{"compound": "low-density non-crystalline InGaZnO₄ (mass density 5.24 g/cm³)", "system": "O atom (neighbours Ga at 1.87 Å (which has 4 O), Zn at 2.08 Å (4 O), Zn at 2.13 Å (4 O), In at 2.19 Å (6 O)), quenched structure 2, no defects", "method": "LAK ΔSCF on r²SCAN geometries", "remark": "not checked against measurements; a learned potential made the glass", "ΔE_B(O 1s) with respect to the pristine-film O average [eV]": 0.23}
{"compound": "distorted, bare (100) slab of cubic TaN", "system": "O atom (bonded to H and C, and to Ta of the surface; donating an H bond to O) of intact adsorbed hexafluoroacetylacetone (enol), adsorbed at a surface density of 0.65 × 10¹⁴ per cm²", "method": "PBEsol ΔSCF on r²SCAN+rVV10 geometries", "remark": "not checked against measurements; the thin slab distorts; the surface is metastable, as it has a lower form; the slab is probably too thin, so it may be 0.4 eV off", "core-level O 1s binding-energy shift (relative to O bonded to H and C in gaseous Hhfac, after adding the adsorbate-free surface's work function) [eV]": -3.20}
{"compound": "Si(100)-p(2×2) (clean, buckled dimers)", "system": "O atom (bonded to H and C) of intact adsorbed HCOOH, adsorbed at a surface density of 0.85 × 10¹⁴ per cm²", "method": "HSE06 ΔSCF on r²SCAN+rVV10 geometries", "remark": "not checked against measurements; at best metastable, as a reacted form is lower", "O 1s binding energy shift relative to O bonded to H and C in gas-phase HCOOH [eV]": -3.69}
{"compound": "amorphous indium-gallium oxide (3:1 In:Ga)", "system": "O atom (neighbours In at 2.17 Å (which has 4 O), In at 2.20 Å (6 O), In at 2.21 Å (5 O), In at 2.42 Å (5 O); 2.63 Å from the defect) at an O vacancy (charge 0; the missing O was bonded to 3 In; nearest metals In at 1.8 Å, In at 2.2 Å, In at 2.3 Å, In at 2.8 Å and Ga at 3.8 Å)", "method": "LAK ΔSCF on r²SCAN geometries", "remark": "not checked against measurements; a learned potential made the glass", "ΔE_B(O 1s) with respect to the pristine-film O average [eV]": -0.07}
{"compound": "Al₂O₃-covered, indium-terminated InAs(001)", "system": "O atom (bonded to 3 Al at 1.78 to 1.82 Å; 1.4 Å into the amorphous Al2O3 from the interface) in a stack", "method": "r²SCAN ΔSCF on HSE06 geometries", "remark": "atoms' shifts narrowly missed their lab check; one small model of the interface", "O 1s chemical shift from the average binding energy in the bulk-like region of the amorphous Al₂O₃ [eV]": 0.13}
{"compound": "m-phase HfO₂(010) film between TiN(001) contacts", "system": "O atom (bonded to 1 Hf at 1.94 Å, 1 Ti at 2.00 Å and 1 Y at 2.10 Å; bonded to the added Y; 1.9 Å into the monoclinic HfO2(010) from the electrode's outer plane) at Y on Hf's site (2.8 Å into the monoclinic HfO2(010) from the electrode's outer plane) in a stack", "method": "r²SCAN ΔSCF", "remark": "atoms' shifts narrowly missed their lab check; one small model of the interface; the stack has a lower, rebuilt form", "defect-induced shift in the O 1s binding energy of the same atom [eV]": -0.57}
{"compound": "a-HfO₂/1L-WSe₂ heterostructure", "system": "O atom (bonded to 3 Hf at 2.03 to 2.26 Å; 4.9 Å into the amorphous HfO2 from the interface) in a stack", "method": "PBEsol ΔSCF on HSE06+D3(BJ) geometries", "remark": "atoms' shifts narrowly missed their lab check; one small model of the interface", "O 1s chemical shift from the average binding energy in the bulk-like region of the amorphous HfO₂ [eV]": -0.27, "ΔE_B(O 1s, initial state) relative to the amorphous HfO₂ interior mean [eV]": -0.30, "final-state (relaxation) component of the O 1s chemical shift referenced to the mean peak position inside the amorphous HfO₂ [eV]": 0.03}
{"compound": "amorphous gallium-zinc oxide (1:5 Ga:Zn)", "system": "O atom (neighbours Ga at 1.84 Å (which has 3 O), Zn at 1.98 Å (4 O), Zn at 2.01 Å (4 O), Zn at 2.26 Å (5 O); 2.86 Å from the defect) at an O vacancy (charge 0; the missing O was bonded to 2 Ga and 1 Zn; nearest metals Ga at 1.4 Å, Ga at 1.6 Å, Zn at 1.7 Å, Zn at 3.3 Å and Zn at 3.4 Å)", "method": "HSE06 ΔSCF on r²SCAN geometries", "remark": "not checked against measurements; a learned potential made the glass", "ΔE_B(O 1s) with respect to the pristine-film O average [eV]": -0.24}
{"compound": "bare TiN(100) surface", "system": "O atom (bonded to H and C, and to Ti of the surface; donating an H bond to N) of intact adsorbed BuOH, adsorbed at a surface density of 0.86 × 10¹⁴ per cm²", "method": "r²SCAN ΔSCF on r²SCAN+rVV10 geometries", "remark": "not checked against measurements; the hole is probably overscreened in this small cell", "core-level O 1s binding-energy shift (relative to O bonded to H and C in gaseous BuOH, after adding the adsorbate-free surface's work function) [eV]": -1.63, "final-state (screening) part of the O 1s shift (relative to O bonded to H and C in gaseous BuOH, after adding the adsorbate-free surface's work function) [eV]": -2.85}
{"compound": "ordered Hf₀.₅Zr₀.₅O₂", "space_group": "Pc", "system": "defect pair of a zirconium monovacancy and the hydrogen interstitial, polar orthorhombic phase, Hf and Zr in alternate (001) planes, charge -3, atom: O with 2 Hf at 2.06 to 2.09 Å and 1 Zr at 2.13 Å, 2.3 Å from the defect", "method": "PBEsol ΔSCF on r²SCAN geometries", "remark": "such values missed their lab check", "O 1s XPS chemical shift vs. the equivalent site in the defect-free crystal [eV]": -1.16, "O 1s core-level shift with respect to the site-averaged pristine bulk value [eV]": -0.93}
{"compound": "hydroxyl-covered monoclinic HfO₂(1̄11) with OH densities of 2.3 nm⁻² (terminal) and 2.3 nm⁻² (bridging)", "system": "O atom (bonded to C, and to Hf of the surface; O-C 1.18 Å, O-surface Hf 2.43 Å) of intact adsorbed CoCp(CO)2, adsorbed at a surface density of 0.76 × 10¹⁴ per cm²", "method": "HSE06 ΔSCF on r²SCAN+rVV10 geometries", "remark": "not checked against measurements; a bond of the surface opens; less sure, as electrons probably drifted into a level that the hole pulls down", "core-level O 1s binding-energy shift (relative to O bonded to C in gaseous CoCp(CO)2) [eV]": -0.98}
{"compound": "α-cristobalite SiO2(101) with 4.9 single silanols per nm²", "system": "O atom (in C5H7HfO2; bonded to H and Hf; accepting an H bond from O, donating an H bond to O; one of 2 alike) of the adsorbed product of the step O-Hf(C5H5)(NMe2)(OH)* + H2O → O-Hf(C5H5)(OH)2* + HNMe2 (earlier: HfCp(NMe2)3 binds at O-H and loses NMe2 as HNMe2, then H2O replaces the grafted group's NMe2 with OH, releasing HNMe2), coverage 0.61 per nm²", "method": "r²SCAN ΔSCF on r²SCAN+rVV10 geometries", "remark": "not checked against measurements; the product may have lower forms", "O 1s CLS relative to O coordinated to 2 H in an isolated H₂O molecule [eV]": -2.54, "O 1s initial-state shift vs. O bound to 2 H in H₂O(g) [eV]": 0.19, "core-hole screening part of the O 1s CLS relative to O coordinated to 2 H in an isolated H₂O molecule [eV]": -2.73}
{"compound": "SiO2 on Si0.75Ge0.25(001) strained to Si", "system": "O atom (bonded to 2 Si at 1.63 to 1.64 Å with an angle of 146°; 2.6 Å from the defect's centre; 4.5 Å into the amorphous SiO2 from the interface) at an O vacancy (charge 0; 3.0 Å into the amorphous SiO2 from the interface) in a stack", "method": "r²SCAN ΔSCF on HSE06 geometries", "remark": "atoms' shifts narrowly missed their lab check; one small model of the interface; the alloy is an ordered stand-in", "O 1s core-level shift with respect to the mean binding energy in the interior of a-SiO₂ without the defect [eV]": -0.24}
{"compound": "clean Mo(110) surface", "system": "O atom (in C8H10O2Ru; bonded to C, and to Mo of the surface) of reacted tricarbonyl(2,3-dimethylbutadiene)ruthenium (split into C8H10O2Ru (on Mo) and CO (on Mo)), adsorbed at a surface density of 0.89 × 10¹⁴ per cm²", "method": "PBEsol ΔSCF on r²SCAN+rVV10 geometries", "remark": "not checked against measurements; other products may be lower", "O 1s binding energy shift vs. C-bonded O in gaseous Ru(dmbd)(CO)₃ after adding the work function of the surface without the adsorbate [eV]": -3.53}
{"compound": "N-incorporated SiO₂ on Si(001)", "system": "O atom (bonded to 2 Si at 1.63 to 1.65 Å with an angle of 153°; 3.2 Å from the defect's centre; 0.9 Å into the amorphous SiO2 from the interface) at an N dangling bond (backed by two Si) with Se in place of the N (charge 0; 2.1 Å into the amorphous SiO2 from the interface) in a stack", "method": "PBEsol ΔSCF on HSE06 geometries", "remark": "atoms' shifts narrowly missed their lab check; one small model of the interface", "defect-induced shift in the O 1s binding energy of the same atom [eV]": 0.10, "initial-state O 1s binding energy shift relative to the same atom in the defect-free structure [eV]": 0.20, "final-state (screening) contribution to the O 1s binding energy shift relative to the same atom in the defect-free structure [eV]": -0.10}
{"compound": "amorphous indium-gallium oxide (2:1 In:Ga)", "system": "O atom (of those within 4 Å) whose 1s level changes most at an O vacancy (charge 0)", "method": "HSE06 ΔSCF on r²SCAN geometries", "remark": "not checked against measurements; a learned potential made the glass; some sites may ionize in a larger cell; some sites include a lasting rearrangement of the glass", "O 1s BE shift vs. the defect-free film's O mean (average of 6 sites) [eV]": 0.05, "XPS binding-energy shift of O 1s from the oxygen average in the defect-free film (lowest value among 6 sites) [eV]": -0.71, "highest O 1s core-level shift among 6 sites, relative to the mean O 1s binding energy of the defect-free film [eV]": 0.89, "1-sigma scatter of the oxygen 1s core-electron binding energy shift (ΔCEBE) across 6 sites [eV]": 0.59}
{"compound": "amorphous 5:1:3 indium-gallium-zinc oxide", "system": "O atom (neighbours Ga at 1.86 Å (which has 4 O), Zn at 1.93 Å (4 O), In at 2.03 Å (6 O); 3.53 Å from the defect) at interstitial H (charge -1; as H on metal; nearest metals Zn at 1.7 Å, Ga at 1.7 Å, Zn at 2.8 Å, Zn at 2.9 Å and Ga at 3.1 Å)", "method": "LAK ΔSCF on r²SCAN geometries", "remark": "not checked against measurements; a learned potential made the glass; usually not the lowest form at this charge; includes a lasting rearrangement of the glass; without the cell's charged background, about 0.2 eV higher per unit of positive charge", "ΔE_B(O 1s) with respect to the pristine-film O average [eV]": -0.67}
{"compound": "HfO2/SiO2 on Si(001) (model 2)", "system": "O atom (bonded to 2 Si at 1.61 Å with an angle of 131°; 2.9 Å into the amorphous SiO2 from the SiO2/HfO2 interface nearest the channel's lower face) in a stack", "method": "PBEsol ΔSCF on HSE06 geometries", "remark": "atoms' shifts narrowly missed their lab check; one small model of the interface", "O 1s core-electron binding-energy shift ΔE_b against the interior average of the amorphous SiO₂ on the top face of the channel [eV]": -0.53, "O 1s binding energy shift due to initial-state effects, relative to the line averaged over the interior of the amorphous SiO₂ film on the channel's upper side [eV]": -0.72, "O 1s final-state shift vs. the mean peak position inside the a-SiO₂ on the channel's top face [eV]": 0.19}
{"compound": "amorphous 1:2:1 indium-gallium-zinc oxide", "system": "O atom (neighbours Zn at 1.98 Å (which has 5 O), Ga at 2.01 Å (5 O), In at 2.18 Å (5 O), In at 2.25 Å (5 O); 2.79 Å from the defect) at an O vacancy (charge +2; the missing O was bonded to 3 In; nearest metals In at 2.3 Å, In at 2.5 Å, In at 2.7 Å, Ga at 3.3 Å and Ga at 3.9 Å)", "method": "HSE06 ΔSCF on r²SCAN geometries", "remark": "not checked against measurements; a learned potential made the glass; without the cell's charged background, about 0.2 eV higher per unit of positive charge", "ΔE_B(O 1s) with respect to the pristine-film O average [eV]": 0.26}
{"compound": "o-Hf₀.₅Zr₀.₅O₂(100) on a-Al₂O₃", "system": "O atom (bonded to 3 Al at 1.73 to 1.95 Å; 4.5 Å into the amorphous Al2O3 from the interface) in a stack", "method": "HSE06 ΔSCF", "remark": "atoms' shifts narrowly missed their lab check; one small model of the interface; the alloy is an ordered stand-in; includes this model's interface dipole", "O 1s binding energy minus its mean value inside the orthorhombic Hf₀.₅Zr₀.₅O₂ [eV]": 0.75}
{"compound": "hydroxylated alpha-phase Al₂O₃ (0001) with 15.3 × 10¹⁴ bridging OH groups per cm²", "system": "O atom (in C5HF6O2, which has no bond to the surface; bonded to C; accepting an H bond from O; one of 2 alike) of reacted hexafluoroacetylacetone (enol) (split into C5HF6O2 (with no bond to the surface) and H (on O)), adsorbed at a surface density of 0.73 × 10¹⁴ per cm²", "method": "HSE06 ΔSCF on r²SCAN+rVV10 geometries", "remark": "not checked against measurements; other products may be lower", "core-level O 1s binding-energy shift (relative to O bonded to C in gaseous Hhfac) [eV]": -3.17}
{"compound": "beta-Ga2O3", "space_group": "C2/m", "system": "Mg on Ga's site next to interstitial Ga, charge +2, on the Ga site with 4 O at 1.84 to 1.87 Å and the Ga site with 6 O at 1.94 to 2.07 Å, atom: O with 3 Ga at 1.88 to 2.03 Å and 1 Mg at 1.98 Å, 2.0 Å from the defect", "method": "PBEsol ΔSCF on r²SCAN geometries", "remark": "such values missed their lab check", "O 1s XPS chemical shift vs. the equivalent site in the defect-free crystal [eV]": 0.71, "O 1s core-level shift with respect to the site-averaged pristine bulk value [eV]": 0.82}
{"compound": "Al2O3 on Al0.25Ga0.75N(0001)", "system": "O atom (bonded to 4 Al at 1.78 to 2.15 Å; 2.4 Å from the defect's centre; 4.9 Å into the amorphous Al2O3 from the interface at the Ga face (0001) of Al0.25Ga0.75N) at an O vacancy (charge 0; 3.9 Å into the amorphous Al2O3 from the interface at the N face (000-1) of Al0.25Ga0.75N) in a stack", "method": "r²SCAN ΔSCF on HSE06 geometries", "remark": "atoms' shifts narrowly missed their lab check; one small model of the interface; the glass has partly ordered", "defect-induced shift in the O 1s binding energy of the same atom [eV]": -0.21}
{"compound": "hydroxyl-terminated hexagonal La₂O₃(0001) with a surface OH density of 10.0 nm⁻²", "system": "surface O atom (bonded to H and 3 La; 0.3 Å below the surface's top heavy atom; one of 10 alike)", "method": "HSE06 ΔSCF on r²SCAN+rVV10 geometries", "remark": "its lab check passed, but had no case like this; one of several forms of this termination; the surface is metastable, as it has a lower form; the substrate's O line converged slowly; a little less sure, as it converged slowly", "O 1s chemical shift referenced to the substrate's own O 1s line [eV]": 2.62}